PBEsol on rescaled r2SCAN geometries gives a free-standing 1.25 nm thick (001) film of TiSi [Pnma] (20 atomic layers, both faces Si/Ti-terminated and cut 1.13 Å above the next Si/Ti layer) (remark: not checked against measurements) an E − E_bulk per atom at 0 K of 0.316 eV per atom and a (E − E_bulk)/A at 0 K (A the nominal surface area) of 2.17 J m⁻².

harmonic transition-state theory on RPBE//rev-vdW-DF2 predicts that the reaction C2H6* → 2 CH3* on Si-terminated C49-TiSi2(021) (axes a < c < b) has a log10 of the rate constant of the forward reaction in s⁻¹ at 200 °C of -13.2, a log10 of the rate constant of the forward reaction in s⁻¹ at 300 °C of -8.8, a log10 of the rate constant of the forward reaction in s⁻¹ at 400 °C of -5.7, a base-10 logarithm of the per-site reverse rate constant in s⁻¹ at 300 °C and unit coverages of -11.6 and a log10 γ at 300 °C, γ = reaction probability per gas-surface collision of -23.5.

r2SCAN molecular dynamics gives one impact of a neutral 5 eV Cl atom on monolayer MoS₂ (normal incidence, impact parameters 1.44 and 1.89 Å to two top-layer S atoms, slab at 0 K, depth measured from the topmost host atom, positive inward) (remark: one trajectory, not a mean) a depth z of the projectile 1.3 fs into the simulation of -3.43 angstrom, a depth z of the projectile 13 fs into the simulation of -2.80 angstrom, a depth z of the projectile 24.5 fs into the simulation of -2.17 angstrom, a depth z of the projectile 36.6 fs into the simulation of -1.55 angstrom, a depth z of the projectile 51 fs into the simulation of -1.06 angstrom and a depth z of the projectile 65.5 fs into the simulation of -1.08 angstrom.

r2SCAN+rVV10 predicts that the reaction Ru(EtCp)(dmpd) → C14H19Ru* + H* (by C-H scission; Ru(EtCp)(dmpd) = (2,4-dimethylpentadienyl)(ethylcyclopentadienyl)ruthenium) at a full inhibitor layer of 3-hexyne (bound by hexyne → C6H9* + ½ H2; 3.2 per nm²) on bare Ru(0001) surface (in-plane cell area 1.57 nm²) (remark: not checked against measurements; a product has no bond to the surface, and might desorb) has a reaction energy from the separated reactants to the adsorbed products of 0.57 eV.